DFT results

Compound	Space group	System	Theory	Remark	Result
Zn2Hg2SSe3	P3m1, trigonal	-	PBEsol	-	volume 24.7 Å³ per atom
Sc3ZrRu4	C2/m, monoclinic	-	PBEsol	-	elastic Debye temperature 387.9 K
silver hexachlororhenate	Fm-3m, cubic	-	HSE12	-	calculated band gap 2.60 eV
Hf2TaS2Se4	P3m1	+1.6% uniaxial strain along [0001], other dimensions held	rev-vdW-DF2	-	density of states within about 0.2 eV of the Fermi level 0.321 states/eV per atom; energy relative to the unstrained cell 0.600 meV/atom; uniaxial stress, positive in tension 0.620 GPa
CsRbMgH4	Cmcm	-	PBEsol	-	volume 17.9 Å³ per atom
HfZr4Ag	P4/mmm	-	PBEsol	-	volume 21.1 Å³ per atom
Hg3CdSe2Te2	R3m, rhombohedral	-	PET-OMat-S (machine-learned potential)	-	shear modulus (Hill average) 13.88 GPa; Young's modulus (Hill average) 36.95 GPa; elastic constant C11 59.79 GPa; elastic constant C12 27.34 GPa; elastic constant C13 22.76 GPa; elastic constant C33 63.21 GPa
TaNbAgCo3	R3m, rhombohedral	-	r²SCAN	doubtful: the cells may be in different spin or electronic states, so their differences needn't come from the stated change	density of states within about 0.2 eV of the Fermi level 1.078 states/eV per atom